| formula | case | theory | remark | result |
|---|---|---|---|---|
| MoBr₃* → MoBr₂* + Br* on Mo(111) | - | optB88-vdW//rev-vdW-DF2 | this method puts whole depositions too far uphill | reaction energy for separately adsorbed reactants and products -0.24 eV |
| bare ruthenium(0001) | reaction Ru(EtCp)2 → C14H17Ru* + H* (by C-H scission; Ru(EtCp)2 = bis(ethylcyclopentadienyl)ruthenium) at a full inhibitor layer of diethyl disulfide (bound by Et2S2 → 2 C2H5S*; 2.5 per nm²), 1.57 nm² surface unit cell | r2SCAN+rVV10 | not checked against measurements; the inhibitors move aside, over an unknown barrier | reaction energy from the separated reactants to the adsorbed products -0.02 eV |
| amorphous SiO₂ with 4.1 OH groups per square nanometer | reaction O-H* + O-Si(SiCl3)Cl2* → (O)2Si(SiCl3)Cl* + HCl (later ligand exchange; following O-H* + Si2Cl6 → O-Si(SiCl3)Cl2* + HCl; the grafted Si is bonded to one O of the surface; SiCl3 = trichlorosilyl), surface cell area 1.45 nm² | r2SCAN+rVV10 | not checked against measurements; one patch of a glass that a learned potential made | reaction energy to the separated products at the best site found 0.93 eV |